Computed values

Crystal, Case, Theory, Remark, Quadrupole coupling C_Q of ¹⁷O [MHz]
"indium zinc oxide (amorphous, 1 In per 5 Zn)", "O atom (bonded to 4 Zn; 3.42 Å from the defect) at an O vacancy (charge 0; the missing O was bonded to 1 In and 3 Zn; nearest metals Zn at 1.7 Å, Zn at 1.8 Å, Zn at 2.1 Å, In at 2.2 Å and Zn at 2.9 Å)", HSE06 on r2SCAN geometries, "such values missed their lab check; a learned potential made the glass; it may ionize in a larger cell; the sign means little, as η is near 1", 2.89
amorphous In-Ga-Zn-O (In:Ga:Zn = 1:2:1), "O atom (bonded to 3 In and 1 Zn; 3.80 Å from the defect) at an O vacancy (charge +2; the missing O was bonded to 1 In, 1 Ga and 1 Zn; nearest metals Zn at 2.1 Å, Ga at 2.7 Å, In at 2.9 Å, Zn at 3.4 Å and Ga at 3.5 Å)", HSE06 on r2SCAN geometries, such values missed their lab check; a learned potential made the glass; includes a lasting rearrangement of the glass, -3.07